{"formula": "film of NiSb(101̄1) on SiC₂N₄(110)", "xc": "r²SCAN+rVV10", "minimum interfacial distance [Å]": 1.90, "interface dipole potential step ΔV [eV]": -1.13}
{"formula": "MgF₂(100)/rhombohedral LaAlO₃(112̄0) heterojunction", "xc": "r²SCAN+rVV10 with HSE06 band edges", "VBM of MgF₂ relative to LaAlO₃ [eV]": -3.19, "CBM of MgF₂ relative to LaAlO₃ [eV]": 1.20}
{"formula": "largely disordered Cd3Mo on amorphous HfO2 with 4.5 O/nm² between them", "xc": "r²SCAN with HSE06 band edges", "remark": "a learned potential made the glass; doubtful", "Schottky barrier to the valence band [eV]": 3.298}
{"formula": "film of ThNi₂(101̄1) on Sr₂ZnN₂(110)", "xc": "r²SCAN+rVV10", "remark": "this method failed a lab check: work of separation", "work of interfacial separation [J/m^2]": 1.71}
{"formula": "a-Y₀.₈Zr₀.₂O₁.₆ in contact with Si", "xc": "r²SCAN with hybrid band edges", "remark": "a learned potential made the glass; this method failed its lab check", "conduction band offset (Y₀.₈Zr₀.₂O₁.₆ relative to Si) [eV]": 1.577, "valence band offset (barrier for holes) [eV]": 2.912}
{"formula": "film of hexagonal MoS₂(0001) on SnO(001)", "xc": "r²SCAN+rVV10", "work of interfacial separation [J/m^2]": 0.28, "minimum interfacial distance [Å]": 3.81, "interface dipole potential step ΔV [eV]": 0.33}
{"formula": "Ti₅Si₃/AlSb(001) Schottky junction", "xc": "r²SCAN with HSE06 band edges", "remark": "this method failed a lab check: a barrier's change between two contacts on one III–V crystal; this method failed a lab check: a barrier's change between two nitrides or other such compounds on Si or Ge", "Schottky barrier to the conduction band [eV]": 1.01, "Schottky barrier to the valence band [eV]": 0.56}
{"formula": "film of Au(111) on Cr₂AlC(0001)", "xc": "r²SCAN+rVV10", "work of interfacial separation [J/m^2]": 3.97, "minimum interfacial distance [Å]": 2.78, "contact potential difference Φ(Au) − Φ(Cr₂AlC) [eV]": 0.65}
{"formula": "NaCl(100)/CuInSe₂(110) heterojunction", "xc": "r²SCAN+rVV10 with HSE06 band edges", "VBM of NaCl relative to CuInSe₂ [eV]": -3.37, "CBM of NaCl relative to CuInSe₂ [eV]": 2.57}
{"formula": "Cmcm YGe(001) on P-4m2 Si3Ge(210) [diamond structure (310)]", "xc": "r²SCAN+rVV10", "remark": "this method failed a lab check: work of separation", "work of interfacial separation [J/m^2]": 1.91}
{"formula": "MgAl₂Se₄(0001)/MgGeP₂(110) heterojunction", "xc": "r²SCAN+rVV10 with HSE06 band edges", "VBM of MgAl₂Se₄ relative to MgGeP₂ [eV]": 0.33, "CBM of MgAl₂Se₄ relative to MgGeP₂ [eV]": 0.20}
{"formula": "NbCrN on Si(001)", "xc": "r²SCAN", "interface energy [J/m^2]": 0.84}